## hydrolytic cleavage of the silicon–nitrogen bond of the SiCN model compound SiF3-NHCH3 by H2O in an aqueous medium, associative mechanism, in pure water, 3 extra water molecules treated explicitly
B3LYP-D4/C-PCM results
remark: this method missed its lab check; ωB97M-V's Si-N barriers are far below those from measured etch rates
Gibbs free energy at 25 °C of the upper point relative to the lower point (points taken from the ωB97M-V barrier): 53.2 kJ/mol